| Formula | Space group | Theory | Result |
|---|---|---|---|
| TiNiSi-type CoMnSi | - | r²SCAN | theoretical density 6.54 g/cc; ΔE vs. competing phases -12 meV atom⁻¹; cohesive energy per atom 4.66 eV/atom; DOS at the Fermi level 0.20 per eV per atom |
| L21 InNi2Ti | - | r²SCAN | theoretical density 8.33 g/cc; ΔE vs. competing phases 22 meV atom⁻¹; cohesive energy per atom 4.47 eV/atom; DOS at the Fermi level 0.87 per eV per atom |
| CaPPt | Pmc21 | r²SCAN+rVV10 | theoretical density 7.55 g/cc; ΔE vs. competing phases -95 meV atom⁻¹; cohesive energy per atom 5.23 eV/atom; DOS at the Fermi level 0.06 per eV per atom |
| HgLiMg3 | Cmcm | r²SCAN | theoretical density 4.72 g/cc; ΔE vs. competing phases 22 meV atom⁻¹; cohesive energy per atom 1.64 eV/atom; DOS at the Fermi level 0.22 per eV per atom |
| CaO6V2 | C2/m | r²SCAN+U | theoretical density 3.10 g/cc; ΔE vs. competing phases -11 meV atom⁻¹ |
| Ag2HgSe2SnTe2 | C2 | r²SCAN+rVV10 | theoretical density 6.48 g/cc; ΔE vs. competing phases 41 meV atom⁻¹; cohesive energy per atom 2.82 eV/atom |
| hexagonal GaO3Y | P63cm | r²SCAN | theoretical density 5.57 g/cc; ΔE vs. competing phases 35 meV atom⁻¹; cohesive energy per atom 6.06 eV/atom |
| BiIn2GaS6 | P21/m | r²SCAN+rVV10 | theoretical density 4.99 g/cc; ΔE vs. competing phases -3 meV atom⁻¹; cohesive energy per atom 3.65 eV/atom |
| Al3Co2 | I4/mmm | r²SCAN | theoretical density 5.42 g/cc; ΔE vs. competing phases 19 meV atom⁻¹; cohesive energy per atom 4.50 eV/atom; DOS at the Fermi level 0.24 per eV per atom |
| CsNiAsO4 | R-3 | r²SCAN+U | theoretical density 4.75 g/cc; ΔE vs. competing phases -29 meV atom⁻¹ |
| La4Pt3Ag | Pmm2 | r²SCAN | theoretical density 9.92 g/cc; ΔE vs. competing phases 14 meV atom⁻¹; DOS at the Fermi level 0.79 per eV per atom |
| B12NaSr | Fm-3m | r²SCAN | theoretical density 2.76 g/cc; ΔE vs. competing phases 6 meV atom⁻¹; cohesive energy per atom 5.80 eV/atom; DOS at the Fermi level 0.11 per eV per atom |